First-principles data

r2SCAN run on CsCuC2 in P4/mmm finished: min. optical phonon freq. at Γ (imag. as negative) = 28.67 cm-1